Computed values

orthorhombic YScO2Te (space group Cmcm) / DFT-HSE06 / magnetic moment per atom: 0.00 μB per atom
orthorhombic K2SnTe2 (space group Pnma) / r²SCAN+rVV10 / magnetic moment per atom: 0.00 μB per atom
hexagonal HfCu4In (space group P63mc) / DFT-r2SCAN / magnetic moment per atom: 0.00 μB per atom
orthorhombic CrTiO5 (space group Cmc21) / r²SCAN+rVV10 / magnetic moment per atom: 0.00 μB per atom